- near-interface Si dangling bond backed by three Si, SiO2 on Si(001), 0.7 Å into the Si from interface 2, total charge 0, reaction: Si• + H2 → Si-H + H: r²SCAN+rVV10 + transition-state theory with a kT/h prefactor (remark: one path at one site in one model; the released atom ends up bonded, not free; an end point may not be fully relaxed; more than one step, with one saddle converged; the same calculation in HSE06 missed its lab check) log10 of the ZPE-corrected forward rate constant in s⁻¹ at 125 °C -0.5, log10 of the ZPE-corrected forward rate constant in s⁻¹ at 400 °C 5.2, log10 of the backward rate constant in s⁻¹, including ZPE correction, at 125 °C 2.0, log10 of the backward rate constant in s⁻¹, including ZPE correction, at 400 °C 6.7
- •C≡Si_3 centre near the polar-face 4H-SiC/SiO2 interface, 0.8 Å into the 4H-SiC from interface 2, the C face, (000-1), of 4H-SiC against SiO2, total charge -1, reaction: C-H + H in a bond of the channel → bare C + H2: HISS + transition-state theory with a kT/h prefactor (remark: one path at one site in one model; the same calculation in HSE06 missed its lab check) log10 of the ZPE-corrected forward rate constant in s⁻¹ at 125 °C 0.2, log10 of the ZPE-corrected forward rate constant in s⁻¹ at 400 °C 5.6, log10 of the backward rate constant in s⁻¹, including ZPE correction, at 125 °C 0.6, log10 of the backward rate constant in s⁻¹, including ZPE correction, at 400 °C 5.8
- a-SiO2/a-InGaZnO4 interface with a nearby oxygen vacancy, 0.3 Å into the amorphous SiO2 from interface 1, total charge 0, reaction: the O vacancy + H2 → 2 H on its cations: r²SCAN+rVV10 + transition-state theory with a kT/h prefactor (remark: one path at one site in one model; may include a change elsewhere in the stack; not checked against measurements) log10 of the ZPE-corrected forward rate constant in s⁻¹ at 125 °C -3.3, log10 of the ZPE-corrected forward rate constant in s⁻¹ at 400 °C 3.5, log10 of the backward rate constant in s⁻¹, including ZPE correction, at 125 °C -14.1, log10 of the backward rate constant in s⁻¹, including ZPE correction, at 400 °C -2.9
- SiO2 on pseudomorphic Si0.75Ge0.25(110) with the in-plane lattice constant of Si, Si dangling bond (backed by three Si, a centre of the Pb family) near the interface, 0.9 Å into the Si0.75Ge0.25 from interface 1, total charge 0, reaction: Si• + HF → Si-F + H: HISS + transition-state theory with a kT/h prefactor (remark: one path at one site in one model; the released atom ends up bonded, not free; not checked against measurements) log10 of the ZPE-corrected forward rate constant in s⁻¹ at 125 °C 0.9, log10 of the ZPE-corrected forward rate constant in s⁻¹ at 400 °C 6.0, log10 of the backward rate constant in s⁻¹, including ZPE correction, at 125 °C -1.8, log10 of the backward rate constant in s⁻¹, including ZPE correction, at 400 °C 4.5
- Si dangling bond with two Si and one O back bonds near the Si(001)/HfSiO4 interface, 0.6 Å into the Si from interface 2, the lower (001) face of Si against HfSiO4, total charge 0, reaction: Si• + H2 → Si-H + H: RPBE + transition-state theory with a kT/h prefactor (remark: one path at one site in one model; the released atom ends up bonded, not free; the same calculation in HSE06 missed its lab check) log10 of the ZPE-corrected forward rate constant in s⁻¹ at 125 °C 5.6, log10 of the ZPE-corrected forward rate constant in s⁻¹ at 400 °C 8.8, log10 of the backward rate constant in s⁻¹, including ZPE correction, at 125 °C 4.6, log10 of the backward rate constant in s⁻¹, including ZPE correction, at 400 °C 8.2